DFT results

[a calculation of effective masses (r2SCAN on HSE06's structure, without spin-orbit coupling)] SrBi2O4 [I4/mmm]: hole mass in the lightest direction = 0.80 mₑ, holes' distance to the next band at their edge = 0.15 eV, electrons' least distance to the next band, among the states near their edge = 2.65 eV, holes' least distance to the next band, among the states near their edge = 0.10 eV
[r2SCAN] Fe3Si [Pm-3m]: density = 6.98 g/cm³, cohesive energy = 4.87 eV/atom, states at Fermi level = 0.48 per eV per atom; vs experiment: Fe3Si (Fm-3m): density = 7.191 g/cm³ (single crystal, 293 K)
[HSE06] NaAuO2 [C2/m]: volume = 14 Å³/atom
[r2SCAN] TiTa₂ [I4/mmm, no. 139]: density = 12.79 g/cm³, states at Fermi level = 1.93 per eV per atom
[HSE06] Hg2MoO2F4 [P1]: calculated band gap = 3.2 eV
[r2SCAN+rVV10] CsHS [I4/m]: density = 3.65 g/cm³, energy above competing phases = -198 meV/atom, cohesive energy = 3.04 eV/atom
[GW (G₀W₀@r2SCAN)] KScO2 [R-3m]: calculated band gap = 6.3 eV
[r2SCAN+rVV10] Zn2MoO4F2 [C2]: static dielectric constant = 16
[r2SCAN+D4] Bi₂O₂S [Pnnm, no. 58]: calculated band gap = 1.2 eV
[r2SCAN] Li₄(BH₄)Cl₃ [P6₃mc, no. 186]: volume = 14 Å³/atom
[r2SCAN+D4] BiAl₂Te₂ [P-3m1, no. 164]: volume = 33 Å³/atom
[r2SCAN] Zr₂Cu [I4/mcm, no. 140]: logarithmic mean energy of the phonons that couple in r2SCAN = 10.2 meV, London penetration depth without defects in r2SCAN = 84 nm, coherence length without defects in r2SCAN = 9 nm, spread of the superconducting gap over the Fermi surface in r2SCAN = 32 %, product of λ and the phonons' mean square energy in r2SCAN = 250 meV²
[HSE06, on the structure from r2SCAN] CsSbF₆ [R-3, no. 148]: electronic permittivity in HSE06 = 2.00
[HSE06] ThO(CO₃) [Amm2, no. 38]: energy above competing phases = 46 meV/atom
[r2SCAN with independent particles and HSE06's gap, at 532 nm] SrHI [P4/nmm, no. 129], gap: HSE06, wavelength: 532, thickness: 500: refractive index at 532 nm, if that lies below the direct gap = 2.04, birefringence at 532 nm, if that lies below the direct gap = 0.011
[r2SCAN+D3] Sr₂CdBr₂Cl₄ [C2, no. 5]: volume = 30 Å³/atom